DFT results

cubic zinc sulfide, vacancy–sodium complex (V_S–Na_Zn), global-minimum configuration found for each charge state by DFT (r2SCAN) (remark: not checked against measurements) -> ΔV_rel (q = +1, EF = EV) 17.9 Å^3, relaxation volume for q = +1, EF at the CBM 27.2 Å^3, dE_f/dε_∥ ((001) biaxial strain, tension positive, charge state +1, EF = E_VBM) -71 meV/%, dE_f/dε for uniaxial stress ∥ [110] (ε > 0 in tension, q = +1, EF = E_VBM, min. over orientations) -44 meV/%, upper limit over orientations of the formation energy vs. tensile strain slope, uniaxial stress along [110], charge +1, Fermi energy at the valence band edge -29 meV/%
dinickel silicide (space group Pnma), Br_i diffusion, relaxed state Br sitting on a Si site, Si expelled, highest migration saddle along [010], Br surrounded by 7 Ni and 2 Si, host Ni and Si atoms moved off lattice positions by DFT (r2SCAN) (remark: rough, from a coarse k-mesh) -> trace of the relaxation volume tensor 30.0 Å^3